Simulation summary

MoWTa6 [I4/mmm] by HSEsol → density of states N(E) averaged over approximately EF ± 0.4 eV 0.896 states/eV per atom
CsCl-type iron monosilicide, Re atom occupying a Fe lattice site, sublattice concentration 1/16 by optB88-vdW (remark: doubtful: it includes the strain energy of another functional's geometry) → substitution energy 1.1 eV
FeMn2As [F-43m], neutral vacant Mn site (next to 4 Fe and 4 Mn), supercell size: 32 atoms, reference: pure elements by MACE-MPA-0 (machine-learned potential) → E_f 0.5 eV
Ir4FeRu4 [I4/mmm] by r²SCAN (remark: doubtful) → Voigt–Reuss–Hill shear modulus 188.2 GPa, modulus of elasticity (Hill average) 471.5 GPa, elastic constant C11 596.2 GPa, elastic constant C12 134.9 GPa, elastic constant C13 224.4 GPa, elastic constant C33 501.0 GPa